Formula & Space group & Case & Theory & Remark & Result \\
\hline
LuHTeSe & Pm & - & PET-MAD-S 1.6+D3(BJ) (machine-learned potential) & - & formation energy -1.1 eV per atom \\
CuPt$_{2}$Ta & Pmmm & - & r2SCAN & - & density 17.73 g/cm³; mean distance to the nearest neighbour 2.719 Å; lattice constant a 2.805 Å; lattice constant b 3.809 Å; lattice constant c 5.562 Å; mean distance from the Ta site to its 12 nearest neighbours 2.775 Å \\
ZnCdSeTe & Cc & - & HSE06 & - & formation energy -0.7 eV per atom \\
Pb$_{3}$SO$_{4}$I$_{2}$ & Amm2 & - & PBEsol & doubtful & mean electron effective mass 0.69 electron masses \\
NiPd$_{2}$Sc$_{3}$ & P4/mmm & - & r2SCAN & - & resistivity from phonons at 300 K (in the basal plane) 10.89 μΩ cm; resistivity from phonons at 300 K (along c) 11.59 μΩ cm; electron-phonon coupling constant λ 0.341; electrons' mean free path at 300 K 8.107 nm \\
SnTiGe2Te2 & P4mm & +2.4% uniaxial strain parallel to [001] & PBEsol & - & lowest optical phonon at the zone centre (negative if imaginary) 35.76 cm⁻¹ \\
AlGa$_{2}$P$_{2}$Sb & P3m1 & at 1.5 GPa & PET-MAD-S 1.6 (machine-learned potential) & - & volume 23 Å³ per atom \\
Pt$_{3}$Ru$_{2}$ & R-3m & +2.4% biaxial strain in the (0001) plane & optB86b-vdW & - & density of states within about 0.2 eV of the Fermi level 1.183 states/eV per atom \\